a mean-field microkinetic model on RPBE//rev-vdW-DF2 (worse than guessing on published processes) run on thermally driven ALD of molybdenum on Mo(321) with [MoCp(η3-C3H5)(CO)2] in the first half-cycle and O3 in the second, doses: 10 Pa for 2 s then 100 Pa for 10 s, with 5 s purges (remark: this model missed its lab check; every site acts as a step edge in the model; the precursor already loosens a ligand as it lands; the model has no sink for the precursor's carbon, so any that stays limits growth; saturation is unsure, as dense layers rebuild the surface; no growth of Mo, with solid Mo4O11 favoured; that may be false, as this functional puts deposition too far uphill) finished: net growth per cycle (GPC) of Mo at 200 °C = 0.00 atoms/nm²